Relaxed structures from a DFT study of SiH3 adsorbed on Ru/Si-terminated CsCl-type RuSi(110) precovered with 2.1 tmm per nm²

They can include metastable forms and reference structures, such as a clean host or a free molecule. Learned potentials proposed many of the starting structures, and made any amorphous part.

A slab (C8H15Ru32Si33), relaxed in rev-vdW-DF2 with the first 32 atoms held:
88
Lattice="10.1525 0 0 -3.3842 9.5719 0 0 0 22.5" pbc="T T F"
Ru 0.846 1.196 6
Si 3.384 1.196 6
Ru 5.922 1.196 6
Si 8.46 1.196 6
Si 0 3.59 6
Ru 2.538 3.59 6
Si 5.076 3.59 6
Ru 7.614 3.59 6
Ru -0.846 5.982 6
Si 1.692 5.982 6
Ru 4.23 5.982 6
Si 6.768 5.982 6
Si -1.692 8.375 6
Ru 0.846 8.375 6
Si 3.384 8.375 6
Ru 5.922 8.375 6
Si 0 0 8.072
Ru 2.538 0 8.072
Si 5.076 0 8.072
Ru 7.614 0 8.072
Ru -0.846 2.393 8.072
Si 1.692 2.393 8.072
Ru 4.23 2.393 8.072
Si 6.768 2.393 8.072
Si -1.692 4.786 8.072
Ru 0.846 4.786 8.072
Si 3.384 4.786 8.072
Ru 5.922 4.786 8.072
Ru -2.538 7.179 8.072
Si 0 7.179 8.072
Ru 2.538 7.179 8.072
Si 5.076 7.179 8.072
Ru 0.826 1.228 10.087
Si 3.364 1.168 10.149
Ru 5.899 1.213 10.14
Ru 2.562 3.573 10.14
Ru 7.622 3.59 10.118
Ru -0.816 5.953 10.086
Ru 4.228 5.99 10.118
Si 6.787 6.008 10.121
Ru 0.883 8.367 10.088
Ru 5.885 8.394 10.085
Si 8.482 1.184 10.222
Si 0.001 3.592 10.211
Si 5.083 3.6 10.199
Si 1.673 5.998 10.222
Si -1.695 8.371 10.154
Si 3.386 8.377 10.211
Si 6.797 2.395 12.126
Si 3.377 4.813 12.126
Ru 7.588 7.142 12.069
Ru -0.851 9.565 12.085
Ru 7.613 0.015 12.22
Si 1.679 2.386 12.211
Ru 9.303 2.39 12.217
Ru 5.896 4.749 12.213
Ru 0.861 4.789 12.22
Si 8.455 4.771 12.247
Ru 2.537 7.175 12.217
Si 5.064 7.169 12.247
Si 1.69 9.557 12.211
Ru 4.226 2.387 12.306
Si -0.097 7.208 12.531
Si -3.325 9.49 12.531
H 4.164 2.3 14.022
Si 5.171 3.724 14.247
C 7.745 0.188 14.469
C 9.034 0.808 14.538
C 9.219 2.224 14.47
C 0.979 4.972 14.469
C 1.135 6.394 14.538
C 2.409 7.039 14.47
C -0.082 7.234 14.507
C -3.306 9.512 14.507
H 6.904 0.809 14.796
H 0.03 2.571 14.848
H 8.369 2.831 14.799
H 1.844 4.386 14.797
H 3.263 6.439 14.799
H 2.416 8.063 14.848
H 0.985 0.409 14.907
H 0.027 4.606 14.857
H -0.975 6.749 14.92
H 0.059 8.245 14.907
H 6.687 8.508 14.919
H 4.333 8.741 14.857
H 6.118 3.033 15.189
H 4.203 4.386 15.189

A slab (C8H15Ru32Si33), relaxed in rev-vdW-DF2 with the first 32 atoms held:
88
Lattice="10.1525 0 0 -3.3842 9.5719 0 0 0 22.5" pbc="T T F"
Ru 0.846 1.196 6
Si 3.384 1.196 6
Ru 5.922 1.196 6
Si 8.46 1.196 6
Si 0 3.59 6
Ru 2.538 3.59 6
Si 5.076 3.59 6
Ru 7.614 3.59 6
Ru -0.846 5.982 6
Si 1.692 5.982 6
Ru 4.23 5.982 6
Si 6.768 5.982 6
Si -1.692 8.375 6
Ru 0.846 8.375 6
Si 3.384 8.375 6
Ru 5.922 8.375 6
Si 0 0 8.072
Ru 2.538 0 8.072
Si 5.076 0 8.072
Ru 7.614 0 8.072
Ru -0.846 2.393 8.072
Si 1.692 2.393 8.072
Ru 4.23 2.393 8.072
Si 6.768 2.393 8.072
Si -1.692 4.786 8.072
Ru 0.846 4.786 8.072
Si 3.384 4.786 8.072
Ru 5.922 4.786 8.072
Ru -2.538 7.179 8.072
Si 0 7.179 8.072
Ru 2.538 7.179 8.072
Si 5.076 7.179 8.072
Ru 0.807 1.233 10.104
Ru 5.888 1.204 10.127
Ru 2.556 3.559 10.128
Ru 7.603 3.571 10.071
Ru -0.801 5.973 10.078
Ru 4.215 5.966 10.071
Ru 0.893 8.351 10.104
Ru 5.899 8.415 10.078
Si 3.361 1.164 10.173
Si 8.467 1.208 10.22
Si -0.021 3.626 10.247
Si 5.081 3.596 10.17
Si 1.7 5.992 10.22
Si 6.79 6.013 10.176
Si -1.699 8.366 10.153
Si 3.425 8.368 10.246
Si 5.006 0.021 12.148
Si 1.736 2.334 12.148
Ru -2.53 7.189 12.105
Ru -0.883 9.52 12.098
Ru 7.582 0.052 12.235
Si 6.864 2.425 12.157
Ru -0.826 2.464 12.236
Ru 5.89 4.744 12.173
Ru 0.908 4.772 12.236
Si 3.381 4.887 12.156
Ru 2.596 7.222 12.237
Ru 4.242 2.407 12.282
Si 0.001 7.138 12.268
Si 6.73 9.559 12.269
Si 8.32 4.88 12.812
Si 5.214 7.083 12.811
H 4.17 2.31 14.004
Si 5.165 3.719 14.213
C -0.535 2.585 14.45
C 7.297 0.103 14.506
C 1.047 4.527 14.507
C 2.617 7.532 14.451
C -0.257 3.992 14.589
C 3.848 8.268 14.589
H 6.377 0.659 14.711
H 0.291 1.921 14.732
H 1.879 3.848 14.714
C -1.428 4.9 14.696
C 5.097 7.471 14.695
H 1.714 8.084 14.735
H 8.204 0.551 14.906
H 8.666 2.301 14.901
H 1.162 5.532 14.906
H 2.672 6.539 14.9
H -1.174 5.911 15.039
H 5.964 8.051 15.037
H 6.127 3.051 15.161
H 4.21 4.404 15.156
H 7.909 4.472 15.293
H 4.97 6.559 15.294

A slab (C8H15Ru32Si33), relaxed in rev-vdW-DF2 with the first 32 atoms held:
88
Lattice="10.1525 0 0 -3.3842 9.5719 0 0 0 22.5" pbc="T T F"
Ru 0.846 1.196 6
Si 3.384 1.196 6
Ru 5.922 1.196 6
Si 8.46 1.196 6
Si 0 3.59 6
Ru 2.538 3.59 6
Si 5.076 3.59 6
Ru 7.614 3.59 6
Ru -0.846 5.982 6
Si 1.692 5.982 6
Ru 4.23 5.982 6
Si 6.768 5.982 6
Si -1.692 8.375 6
Ru 0.846 8.375 6
Si 3.384 8.375 6
Ru 5.922 8.375 6
Si 0 0 8.072
Ru 2.538 0 8.072
Si 5.076 0 8.072
Ru 7.614 0 8.072
Ru -0.846 2.393 8.072
Si 1.692 2.393 8.072
Ru 4.23 2.393 8.072
Si 6.768 2.393 8.072
Si -1.692 4.786 8.072
Ru 0.846 4.786 8.072
Si 3.384 4.786 8.072
Ru 5.922 4.786 8.072
Ru -2.538 7.179 8.072
Si 0 7.179 8.072
Ru 2.538 7.179 8.072
Si 5.076 7.179 8.072
Ru 0.847 1.221 10.089
Ru 5.885 1.212 10.084
Ru 2.55 3.604 10.106
Ru 7.638 3.599 10.089
Ru -0.837 5.999 10.106
Ru 4.268 5.955 10.101
Ru 5.949 8.345 10.084
Ru 0.808 8.402 10.101
Si 3.38 1.188 10.213
Si 8.439 1.167 10.195
Si -0.006 3.581 10.176
Si 5.097 3.562 10.238
Si 1.712 6.011 10.154
Si 6.762 5.975 10.213
Si -1.725 8.386 10.238
Si 3.382 8.373 10.152
Ru 2.546 7.19 12.099
Ru 4.194 9.521 12.103
Si 1.715 2.326 12.151
Ru 4.19 2.407 12.223
Ru 9.299 2.381 12.23
Ru 0.796 4.716 12.184
Ru 5.9 4.736 12.227
Si 3.316 4.82 12.165
Si 8.389 4.785 12.151
Ru -2.512 7.146 12.223
Si 0.054 7.126 12.165
Ru -0.885 9.534 12.227
Si 5.058 0.015 12.263
Si 5.096 7.167 12.263
Si 9.999 0.008 12.727
Si 6.828 2.252 12.726
H 9.302 2.385 13.967
Si 0.109 3.744 14.237
C 4.081 2.654 14.489
C 5.655 4.604 14.454
C -2.242 7.126 14.489
C -0.929 9.26 14.454
C 6.55 2.283 14.64
C 5.384 3.199 14.572
C -2.163 8.536 14.572
C 6.737 9.33 14.64
H 3.248 3.326 14.711
H 4.828 5.264 14.742
H -1.331 6.564 14.711
H -0.031 8.701 14.743
H 2.405 0.687 14.889
H 3.977 1.647 14.887
H 6.614 4.89 14.889
H 6.996 6.692 14.887
H 6.305 1.286 15.027
H 5.879 8.766 15.028
H 0.092 0.71 15.171
H 7.406 2.717 15.171
H 1.04 3.023 15.178
H -0.881 4.381 15.177

A slab (C8H12Ru32Si32), relaxed in rev-vdW-DF2 with the first 32 atoms held:
84
Lattice="10.1525 0 0 -3.3842 9.5719 0 0 0 22.5" pbc="T T F"
Ru 0.846 1.196 6
Si 3.384 1.196 6
Ru 5.922 1.196 6
Si 8.46 1.196 6
Si 0 3.59 6
Ru 2.538 3.59 6
Si 5.076 3.59 6
Ru 7.614 3.59 6
Ru -0.846 5.982 6
Si 1.692 5.982 6
Ru 4.23 5.982 6
Si 6.768 5.982 6
Si -1.692 8.375 6
Ru 0.846 8.375 6
Si 3.384 8.375 6
Ru 5.922 8.375 6
Si 0 0 8.072
Ru 2.538 0 8.072
Si 5.076 0 8.072
Ru 7.614 0 8.072
Ru -0.846 2.393 8.072
Si 1.692 2.393 8.072
Ru 4.23 2.393 8.072
Si 6.768 2.393 8.072
Si -1.692 4.786 8.072
Ru 0.846 4.786 8.072
Si 3.384 4.786 8.072
Ru 5.922 4.786 8.072
Ru -2.538 7.179 8.072
Si 0 7.179 8.072
Ru 2.538 7.179 8.072
Si 5.076 7.179 8.072
Ru 0.824 1.224 10.082
Ru 5.952 1.181 10.098
Ru 2.514 3.612 10.098
Ru 7.639 3.566 10.099
Ru -0.824 5.954 10.082
Ru 4.2 5.998 10.099
Ru 0.88 8.364 10.082
Ru 5.888 8.387 10.082
Si 3.387 1.2 10.161
Si 8.476 1.186 10.23
Si 0.001 3.589 10.212
Si 5.076 3.589 10.174
Si 1.677 5.993 10.23
Si 6.765 5.978 10.161
Si -1.692 8.375 10.164
Si 3.384 8.376 10.213
Ru 2.551 0.018 12.08
Ru 4.23 2.392 12.117
Ru 5.921 4.785 12.117
Ru 7.6 7.158 12.079
Ru 7.614 0.014 12.214
Si 1.689 2.392 12.23
Si 6.728 2.421 12.199
Ru 9.297 2.387 12.214
Si -1.689 4.783 12.23
Ru 0.859 4.79 12.214
Si 3.425 4.757 12.199
Ru 2.536 7.167 12.215
Si 5.072 7.181 12.231
Si 1.693 9.569 12.231
Si -0.085 7.234 12.536
Si -3.304 9.509 12.537
C 7.731 0.181 14.465
C 9.018 0.802 14.538
C 9.196 2.219 14.467
C 0.974 4.955 14.464
C 1.135 6.374 14.538
C 2.413 7.012 14.467
C -0.076 7.221 14.51
C -3.32 9.511 14.51
H 6.885 0.802 14.777
H 8.339 2.822 14.783
H 1.839 4.362 14.778
H 3.266 6.401 14.783
H 0.968 0.406 14.919
H 0.001 2.573 14.851
H 0.022 4.588 14.851
H -0.974 6.738 14.912
H 2.43 8.032 14.854
H 0.067 8.228 14.918
H 6.673 8.503 14.912
H 4.316 8.734 14.854
